Calculations on vacancies created by randomly removing Si atoms in HfSi2 in Cmcm (defect-to-lattice-site ratio 5.9:100, corresponding to 9% of the silicon positions) with PBEsol yield a typical Hf–Hf nearest-neighbor distance of 3.44 angstrom, a typical dNN(Hf→Si) of 2.65 angstrom and a typical Si–Si nearest-neighbor distance of 2.50 angstrom.
Calculations on vacancies created by randomly removing Hf atoms in HfN in Fm-3m (defect-to-lattice-site ratio 12.0:100, corresponding to 24% of the hafnium positions) with PBEsol yield a typical Hf–Hf nearest-neighbor distance of 3.08 angstrom, a typical dNN(Hf→N) of 2.06 angstrom and a typical N–N nearest-neighbor distance of 2.94 angstrom.